GGA-PBEsol gives La2MgZnN (P4/mmm) (at p = 3 GPa) a min. optical phonon freq. at Γ (imag. as negative) of 51.39 cm-1.